Simulation summary

HgZn3S3Te [Cm] by LDA => calculated energy of the lowest unoccupied state relative to the highest occupied state 0.000 eV
Y2Sc3SiTe5 [C2/m] by r²SCAN => mean bond length at the Sc site for 6-fold coordination 2.947 Å, mean bond length at the Y site for 6-fold coordination 2.994 Å